Simulation summary

- B migration along the Σ5 (210)[001] symmetric tilt grain boundary in fcc Cu: r²SCAN (remark: this method missed its lab check) energy of the substitutional B above the most stable state of B there 0.29 eV, energy of the interstitial B above the most stable state of B there 0.00 eV